With rVV10, we obtain for the (11-20) PbSnSSe surface (R3m, rhombohedral) (8.4 Å slab) (remark: doubtful: it includes the strain energy of another functional's geometry) a specific surface energy of 0.41 J m⁻².